Calculated properties

r²SCAN predicts that PdPt₃Pb₄ (P2₁/m) has a G of 23 GPa and an E of 63 GPa.
r²SCAN predicts that LiTi₂Ta₆Nb₁₀C₁₅S₆ (P3̄1m) has a G of 86 GPa and an E of 209 GPa.
r2SCAN+U gives NiGe₇V₈O₃₂ (Fmm2) a G of 126 GPa and an E of 320 GPa.
r2SCAN+U+rVV10 predicts that alpha-CuV₂O₆ (P1̄) has a G of 51 GPa and an E of 129 GPa.
r²SCAN gives Cu₁₅O₈ (R3̄m) a G of 5 GPa and an E of 16 GPa.
r²SCAN gives Ba₄CuZn₃Si₁₉ (R3c) a G of 38 GPa and an E of 98 GPa.
r2SCAN+rVV10 gives ThHf2N4 (Pnma) a G of 114 GPa and an E of 291 GPa.
r2SCAN+rVV10 gives Cs₆Tl₂YTe₄F₂₃ (P1̄) a G of 6 GPa and an E of 17 GPa.